Computed values

- gas-phase reaction Hf(CH3O)3Cp + cyclo[NHSiH2NHSiH2] → Hf(NHSiH2NHSiH2(cyclo[CHCHCHCHCH]))(CH3O)3, second reactant: a molecular model of a silazane ring of two Si; surface modeled: silicon nitride: ωB97X-D3(BJ) (remark: the new group bends back onto the metal, which a surface may not allow) Hirshfeld charge on Hf in the product 0.79 e, Si Hirshfeld charge (reaction site, product) 0.38 e